Simulation summary

compound; space group; case; functional; remark; result
V(AsO3)(O2); Cc; -; DFT (r2SCAN); without LO-TO splitting; highest zone-center phonon 976 cm-1
trigonal Co-Cu-Ga compound CoCuGa3; P3m1, No. 156; -; the RPA on formation and cohesion (on r²SCAN's orbitals); -; cohesive energy by the RPA 3.36 eV per atom
Nb3Te; Pm-3n; (100) surface; DFT (r2SCAN); -; surface energy 1.90 J/m2
monoclinic molybdenum carbide Mo7C2; P21/c, No. 14; -; DFT (r2SCAN); -; formation energy -0.04 eV/atom
orthorhombic platinum copper phosphide PtCu2P2; Pca21, No. 29; -; r²SCAN+rVV10; -; formation energy -0.41 eV/atom
La2PtSe; Cmcm; (010) surface; DFT (r2SCAN); -; surface energy 0.48 J/m2
monoclinic nickel pyrovanadate; P21/c, No. 14; -; r²SCAN+U; not an altermagnet; "spin polarisation of a current along its best direction 0.00 %; largest altermagnetic splitting 0.00 eV; mean altermagnetic splitting 0.000 eV"
monoclinic titanium molybdenum telluride Ti2MoTe4; C2/m, No. 12; -; DFT (r2SCAN); -; magnetic moment 0.00 μB/atom
CsMn4AsS3; Cmcm; -; hybrid DFT (HSE06); -; magnetic moment 0.00 μB/atom
tetragonal Co-Ga compound Co3Ga4; P4/mmm, No. 123; -; DFT (r2SCAN); not an altermagnet; "spin polarisation of a current along its best direction 0.00 %; largest altermagnetic splitting 0.00 eV; mean altermagnetic splitting 0.000 eV"
cubic Ru-Cu-Zn compound RuCuZn2; Fm-3m, No. 225; -; DFT (r2SCAN); -; "energy above competing phases 85 meV/atom; states at Fermi level 0.25 per eV per atom"
tetragonal lanthanum scandium carbide LaScC2; P42/mmc, No. 131; -; r²SCAN+rVV10; -; volume 17.2 Å³/atom
triclinic K2SiC23N(PF6)F6; P1, No. 1; -; r²SCAN+rVV10; -; bulk modulus 84 GPa
rhombohedral Ti4CrMnInAl; R3m, No. 160; -; DFT (r2SCAN); -; magnetic moment 0.10 μB/atom
triclinic Cu3Si3B2; P-1, No. 2; -; DFT (r2SCAN); -; volume 12.8 Å³/atom
(10-11) trigonal GeTc2O6 surface; P-31m, No. 162; -; DFT (r2SCAN); -; surface energy 1.25 J/m2